{"compound": "surface-hydroxylated α-Al₂O₃(0001) with bridge-bonded OH at an areal density of 15.3 nm⁻²", "system": "band of the C-H stretch of CH bonded to two C and Ru (5 modes per cell) at the reacting site after the step O-H* + RuCp2 → O-Ru(C5H5)* + CpH, 1.4 nm² cell", "method": "DFT (PBEsol)", "remark": "not checked against measurements; the product may have lower forms; rough, from few k-points", "IR band intensity per simulation cell (sum over both field directions parallel to the surface) [km/mol]": 70}
{"compound": "non-crystalline Ga-Zn oxide of metal composition Ga:Zn = 1:5", "system": "O atom (bonded to 4 Zn; 3.55 Å from the defect) at interstitial H (charge +1; as a hydroxyl; nearest metals Zn at 2.4 Å, Zn at 2.5 Å, Zn at 2.5 Å, Zn at 2.6 Å and Zn at 2.8 Å)", "method": "HSE06 on r²SCAN geometries", "remark": "such values missed their lab check; a learned potential made the glass; includes a lasting rearrangement of the glass; the sign means little, as η is near 1", "C_Q (e²qQ/h) of ¹⁷O [MHz]": 2.52}
{"compound": "aqueous oxidation of the Si-Si bond of Si(OH)-Si at a corner of a ten-atom cage cut from silicon and capped with H, as on a (111) face (a cluster model of silicon) by H2O2 with F⁻", "system": "3 further explicit waters, etchant at 1 mol/L, its parts already together, multistep oxidation", "method": "PBE0-D3(BJ)/SMD//B3LYP-D4", "remark": "this method missed its lab check; the change with temperature is unreliable", "log10 of the Eyring rate constant per bond (s⁻¹) at 80 °C and 1 M preassociated etchant": 2.1}
{"compound": "cubic diamond (carbon)", "system": "S–N complex (SC–NC), charge +2, spin 1/2, about C3v symmetry, nucleus: N with 3 C at 1.49 Å and 1 S at 1.98 Å, part of the defect and with the most spin", "method": "r²SCAN on HSE06 geometries", "remark": "in a test radical the isotropic part was over 25% off the all-electron value", "isotropic ¹⁴N hfcc [MHz]": 106, "axial part b of the ¹⁴N hyperfine interaction (A∥ = a_iso + 2b) [MHz]": 28.4}
{"compound": "the reaction CHNH2* → CNH2* + H* on Al-terminated NiAl(100)", "method": "optB88-vdW//rev-vdW-DF2", "remark": "not checked against measurements", "ΔE of reaction with adsorbates at infinite separation [eV]": 0.59}
{"compound": "the reaction Ir(cyclo[C(CH2)CHCHCHCH])* → Ir* + cyclo[C(CH2)CHCHCHCH]* on Ir(100)", "method": "harmonic transition-state theory on r²SCAN+rVV10//rev-vdW-DF2", "remark": "the same calculation in rev-vdW-DF2 missed its lab check on barriers", "300 °C reverse rate constant per site at unit coverages, log10(k/s⁻¹)": 0.6}
{"compound": "Mo(110) clean surface", "system": "reaction Cu(acac)2 → Cu(acac)* + acac* (dissociative adsorption), 1.12 nm² cell", "method": "r²SCAN+rVV10", "remark": "crowded by its periodic images; the saddle covers only a later part of the step; the saddle may be that of another motion", "zero-point vibrational contribution to the activation energy out of the adsorbed precursor state [eV]": 0.01}
{"compound": "Lu-doped antipolar orthorhombic Pbca Hf₀.₅Zr₀.₅O₂ with 6.25% Lu on the cation sites and 1.56% charge-compensating O vacancies on the O sites", "system": "clamped to the polar phase's (001) plane at -2% biaxial strain, in its own lowest orientation, one quasi-random Hf15Zr15Lu2O63 cell", "method": "DFT (PBEsol)", "remark": "not checked against measurements", "pseudocubic short-axis length [Å]": 4.944, "second-longest pseudocubic lattice parameter [Å]": 5.143, "longest pseudocubic axis [Å]": 5.251}